Computed values

## TaNb₂PO₁₀ (Pm)
r2SCAN results
average P-site bond length (5 nearest neighbors): 1.712 Å

## Ta₂NbPO₁₀ (Pm)
PBE results
average P-site bond length (5 nearest neighbors): 1.738 Å

## SbP₅As₆ (Cm)
PBE results
average P-site bond length (5 nearest neighbors): 2.645 Å